{"formula": "non-crystalline HfSiO4", "case": "reaction Si-O + H2O → Si-OH + H-O of one molecule with one Si-O bond, at one 1.65 Å bond chosen for a low-energy saddle point, where the Si under attack has 4 O neighbours and the leaving O has 1 Si and 2 Hf, its other bonds lying at 102° and 127° to this one", "xc": "PBE0-D3(BJ) on r2SCAN+rVV10 geometries", "remark": "a learned potential made the glass; the highest of 2 saddles; the attacked bond doesn't fully break; a higher saddle may lie on the way", "computed Γ-point band gap of the cell at the transition state [eV]": 6.90}
{"formula": "non-crystalline Zr2Al2O7", "case": "reaction Al-O + H2O → Al-OH + H-O of one molecule with one Al-O bond, attack at Al with 5 O nearest neighbors, breaking a typical 1.81 Å bond to O, which has 1 Al and 2 Zr neighbors and bond angles of 112° and 133° with that bond", "xc": "r2SCAN+rVV10", "remark": "a learned potential made the glass", "computed Γ-point band gap of the cell before the molecule is introduced [eV]": 3.92, "computed band gap Eg of the simulation cell (Γ point, pre-reactive complex) [eV]": 3.99}
{"formula": "hydrogenated amorphous silicon carbonitride (a-SiCN:H, 21 at.% H, Si46N32C26H28 cell)", "case": "reaction Si-N + HF → Si-F + H-N of one molecule with one Si-N bond, one site chosen for a low TS energy: bond length 1.81 Å, Si under attack bound to 2 N and 2 C, departing N bound to 3 Si at 95° and 130° from the bond", "xc": "r2SCAN+rVV10", "remark": "the glass is a bond-switching model; this glass's gap and easiest reactions may be those of defects; the highest of 2 saddles", "computed Γ-point band gap of the cell at the transition state [eV]": 3.08}
{"formula": "hydrogenated amorphous silicon carbonitride (SiCN:H) with 39% H (modelled as Si36N22C28H54)", "case": "reaction Si-CH3 + HBr → Si-Br + CH4 of one molecule with one Si-CH3 bond, at one 1.87 Å bond picked for a low transition state, with the attacked Si bonded to 1 N and 3 C, and the leaving C to 3 H and 1 Si at angles of 111°, 111° and 112° to the bond", "xc": "PBE0-D3(BJ) on r2SCAN+rVV10 geometries", "remark": "the glass is a bond-switching model; the highest of 2 saddles; a higher saddle may lie on the way", "computed Γ-point band gap of the cell at the transition state [eV]": 5.35}
{"formula": "organosilicate glass (SiCOH) with CH2 as a quarter of its bridges (modelled as Si32C16O48H32)", "case": "reaction Si-C + NH3 → Si-NH2 + H-C of one molecule with one Si-C bond, at one 1.87 Å bond picked as typical, with the attacked Si bonded to 2 O and 2 C, and the leaving C to 2 H and 2 Si at angles of 109°, 110° and 111° to the bond", "xc": "r2SCAN+rVV10", "remark": "the glass is a bond-switching model", "computed Γ-point band gap of the cell before the molecule is introduced [eV]": 5.50, "computed band gap Eg of the simulation cell (Γ point, pre-reactive complex) [eV]": 5.21, "computed Γ-point band gap of the cell at the transition state [eV]": 4.08, "computed Eg(Γ) of the product cell [eV]": 4.86}
{"formula": "hydrogenated amorphous silicon nitride (a-SiN:H, 20 at.% H, Si44N62H26 supercell)", "case": "reaction Si-N + CH3OH → Si-OCH3 + H-N of one molecule with one Si-N bond, cleavage of one typical 1.74 Å bond between the attacked Si (bonded to 1 H, 3 N) and N (bonded to 3 Si, at 111° and 126° to the cleaved bond)", "xc": "PBE0-D3(BJ) on r2SCAN+rVV10 geometries", "remark": "the glass is a bond-switching model", "computed Γ-point band gap of the cell before the molecule is introduced [eV]": 5.71, "computed band gap Eg of the simulation cell (Γ point, pre-reactive complex) [eV]": 5.78}
{"formula": "amorphous ZrO2", "case": "reaction Zr-O + H2 → Zr-H + H-O of one molecule with one Zr-O bond, at one 2.01 Å bond picked for a low transition state, with the attacked Zr bonded to 7 O, and the leaving O to 2 Zr at an angle of 150° to the bond", "xc": "PBE0-D3(BJ) on r2SCAN+rVV10 geometries", "remark": "a learned potential made the glass", "computed Γ-point band gap of the cell before the molecule is introduced [eV]": 6.01, "computed band gap Eg of the simulation cell (Γ point, pre-reactive complex) [eV]": 5.99}
{"formula": "non-crystalline AlN", "case": "reaction Al-N + NH3 → Al-NH2 + H-N of one molecule with one Al-N bond, one Al–N bond (1.86 Å, chosen for a low saddle-point energy), Al under attack 4-fold coordinated by N, leaving N 4-fold by Al at 86°, 107° and 162° to the bond", "xc": "PBE0-D3(BJ) on r2SCAN+rVV10 geometries", "remark": "a learned potential made the glass", "computed Γ-point band gap of the cell before the molecule is introduced [eV]": 4.21, "computed band gap Eg of the simulation cell (Γ point, pre-reactive complex) [eV]": 4.35}
{"formula": "non-crystalline Al2O3", "case": "reaction Al-O + HF → Al-F + H-O of one molecule with one Al-O bond, at a typical 1.74 Å bond making Al–O–Al angles of 114° and 116°, target Al bonded to 4 O, leaving O to 3 Al", "xc": "PBE0-D3(BJ) on r2SCAN+rVV10 geometries", "remark": "a learned potential made the glass; the molecule splits at another bond first; the attacked bond doesn't fully break", "computed Eg(Γ) of the product cell [eV]": 6.31}
{"formula": "non-crystalline Ta2O5", "case": "reaction Ta-O + HF → Ta-F + H-O of one molecule with one Ta-O bond, at a typical 2.07 Å bond making Ta–O–Ta angles of 106° and 106°, target Ta bonded to 6 O, leaving O to 3 Ta", "xc": "PBE0-D3(BJ) on r2SCAN+rVV10 geometries", "remark": "a learned potential made the glass", "computed Γ-point band gap of the cell before the molecule is introduced [eV]": 5.48, "computed band gap Eg of the simulation cell (Γ point, pre-reactive complex) [eV]": 5.47}
{"formula": "amorphous carbon-doped silicon oxide (SiCOH) with a methyl/Si molar ratio of two thirds (represented by Si27C18O45H54)", "case": "reaction Si-CH3 + H2O → Si-OH + CH4 of one molecule with one Si-CH3 bond, one bond chosen for product stability, 1.84 Å long, coordination 3 O + 1 C at the attacked Si and 3 H + 1 Si at the leaving C, angles to the bond at that C 107°, 112°, 113°", "xc": "PBE0-D3(BJ) on r2SCAN+rVV10 geometries", "remark": "the glass is a bond-switching model", "computed Γ-point band gap of the cell before the molecule is introduced [eV]": 7.91, "computed band gap Eg of the simulation cell (Γ point, pre-reactive complex) [eV]": 7.94, "computed Γ-point band gap of the cell at the transition state [eV]": 7.49, "computed Eg(Γ) of the product cell [eV]": 7.92}
{"formula": "non-crystalline Si3N4", "case": "reaction Si-N + HCl → Si-Cl + H-N of one molecule with one Si-N bond, attack on the Si of an SiN4 unit at one 1.77 Å bond chosen for a low saddle point, leaving N shared by 3 Si at 108° and 123° to that bond", "xc": "PBE0-D3(BJ) on r2SCAN+rVV10 geometries", "remark": "a learned potential made the glass; the molecule splits at another bond first; the attacked bond doesn't fully break", "computed Eg(Γ) of the product cell [eV]": 4.62}